Calculated properties

Task: estimate the r²SCAN result for Zn3Ni2Sc3 (space group P-62m, #189).
Answer: NN Sc–Ni separation 2.63 Å and NN Ni–Zn separation 2.66 Å